DFT results

Calculations on orthorhombic CuCrTeO$_6$ (No. 34) (temperature: 300) with Boltzmann equation in r2SCAN+U (remark: without scattering by electrons or spins) yield a mean lattice thermal conductivity in r2SCAN+U at 300 K of 17.64 W/(m K), a lattice thermal conductivity in its worst direction at 300 K by the Boltzmann equation in r2SCAN+U of 16.24 W/(m K) and a ratio of the best direction's lattice thermal conductivity to the worst's at 300 K by the Boltzmann equation in r2SCAN+U of 1.19. With isotropic Eliashberg theory in r2SCAN, we obtain for tetragonal BaIrGe$_3$ (No. 107) a superconducting temperature by isotropic Eliashberg theory of 0.2 K. Calculations on KSbO3-type La$_3$Ir$_3$O$_{11}$ with Meep, on r2SCAN yield a wire-grid extinction ratio at 248 nm of 13.8 dB and a wire-grid transmittance at 248 nm of 61 %. With r²SCAN, we obtain for the (112) facet of tetragonal Ta$_3$Pt$_4$ (No. 139) a surface energy of 2.2 J/m2. Calculations on β-HgCrO$_4$ with Boltzmann equation in r2SCAN yield a share of the lattice thermal conductivity that is tunnelling between modes at 300 K by the Boltzmann equation in r2SCAN of 26.11 %, a ratio of the best direction's lattice thermal conductivity to the worst's at 300 K by the Boltzmann equation in r2SCAN of 1.83, a lattice thermal conductivity in r2SCAN at 300 K in the worst direction of 1.12 W/(m K), a mean width of the phonons, as a share of their frequency, at 300 K by the Boltzmann equation in r2SCAN of 7.65 % and a mean lattice thermal conductivity at 300 K by the Boltzmann equation in r2SCAN of 1.48 W/(m K). Calculations on zincblende CaTe with Boltzmann equation in r2SCAN+rVV10 yield a ratio of the best direction's lattice thermal conductivity to the worst's at 300 K by the Boltzmann equation in r2SCAN of 1.00, a lattice thermal conductivity in its worst direction at 300 K by the Boltzmann equation in r2SCAN of 2.71 W/(m K), a mean width of the phonons, as a share of their frequency, in r2SCAN with dispersion forces at 300 K of 2.1 % and a mean lattice thermal conductivity at 300 K by the Boltzmann equation in r2SCAN of 2.71 W/(m K). Calculations on Ta2NiRh5 (Pbam) with r²SCAN (remark: the magnetic order is undecided) yield a net magnetic moment of 0.0 μB/atom. With GGA-PBEsol, we obtain for hexagonal Re$_2$N (No. 194) a shear modulus of 205 GPa and a Young's modulus of 530 GPa. With a fit to the RPA's screening (on r2SCAN's bands), we obtain for Hg2ZnS3 (Imm2) an inverse range of the screening of 1.23 Å⁻¹. Calculations on rhombohedral GdSbTe$_3$ (No. 160) with r2SCAN+rVV10 yield a free path beyond which half of the heat is carried at 300 K by the Boltzmann equation in r2SCAN of 27.4 nm and a share of the heat-carrying phonons' scattering that is by four-phonon collisions at 300 K by the Boltzmann equation in r2SCAN of 6.3 %. With r2SCAN+rVV10, from the optical spectrum, we obtain for monoclinic Ca$_3$NiSn$_3$ (No. 12) a plasma energy of the free electrons of 2.86 eV. With r2SCAN with the gap of HSE06, with independent particles, we obtain for LaAuO3 (P21/c) a highest principal refractive index at 532 nm of 2.46.